Compound	Symmetry	Case	Method	Remark	Result
cubic MnAuCoGe	F-43m, cubic	on the lattice of MnRhCoGe	r2SCAN	-	magnetic moment per atom 1.4 Bohr magnetons per atom
IrCu8	I4/mmm	-	SevenNet-l3i5 (machine-learned potential)	-	average volume per atom 12 A^3/atom
cubic Pt7Sb	Fm-3m, cubic	-	PBEsol	-	average volume per atom 16 A^3/atom
Na2LiPSe4	I-4	-	LDA	-	calculated minimum direct band gap 1.116 eV
rhombohedral Ti2FeN	R-3m, rhombohedral	-	HSE06	-	calculated bandgap 0.0 eV
rhombohedral Li2InAsI6	R-3, rhombohedral	-	MACE-MPA-0 (machine-learned potential)	-	lowest zone-center optical phonon frequency (negative if imaginary) 31.85 cm-1
triclinic Au5BiS4	P-1, triclinic	-	OFR2	-	mean density of states in a window of roughly ±0.2 eV centred on E_F 0.039 states/eV per atom
hexagonal Hf5AlC2	P-6m2, hexagonal	-	revTPSS	-	mean density of states in a window of roughly ±0.2 eV centred on E_F 0.383 states/eV per atom
tetragonal Ti3Co4	I4/mmm, tetragonal	-	LAK	doubtful	magnetic moment per atom 0.7 Bohr magnetons per atom
orthorhombic TiTa	Pmmn, orthorhombic	-	PET-OMat-S (machine-learned potential)	-	K_0 137 GPa
cubic Ni2CoSi	F-43m, cubic	-	MACE-MPA-0 (machine-learned potential)	-	formation energy per atom -0.3 eV atom⁻¹
orthorhombic Cu2ZnSnS4	Fmm2, orthorhombic	-	PBEsol	doubtful: the gap is so narrow that the bands may be crossed or inverted	calculated bandgap 0.0 eV